* YZnAl in Ima2: r²SCAN volume 20 Å³ per atom
* Sr2MnNbO6 in I4/m: r2SCAN+U field gradient Vzz (Sr) -3.75 ×10²¹ V/m², field gradient's asymmetry (Sr) 0.00, quadrupole coupling size (Sr) 27.7 MHz, highest NQR line (Sr) 4.61 MHz, field gradient Vzz (Mn) 6.58 ×10²¹ V/m², field gradient's asymmetry (Mn) 0.01
* Au5Sb in Cmmm: r²SCAN absorption of a small sphere in water (400 to 700 nm) 18 μm²/μm³, absorption of a small sphere in water (700 to 1350 nm) 3.2 μm²/μm³
* YUPo4 in Imm2: r2SCAN+rVV10 sizes of spin moments (with spin-orbit coupling, U) 2.37 μB
* W3Co3C in Fd-3m: r²SCAN density 14.6 g/cm³
* GdNiB5O10 in P2_1/c: r2SCAN+U mean field temperature 3.7 K, Curie Weiss temperature -2.1 K
* AgCrO2F2 in P2_1/m: r2SCAN+U elastic constant (C11) 88.7 GPa, elastic constant (C12) 68.0 GPa, elastic constant (C13) 48.7 GPa, elastic constant (C22) 177 GPa, elastic constant (C23) 59.6 GPa, elastic constant (C33) 102 GPa
* Rb2I2Br5 in P1: r2SCAN+rVV10 energy of formation -0.9 eV per atom